PBEsol predicts that Al on the Ni site at the (111) twin boundary in MnP-type NiSi (1.14 nm² per solute atom) (remark: not checked against measurements) has an energy change on moving the solute from a substitutional site in bulk NiSi to the most stable segregation site of -1.40 eV.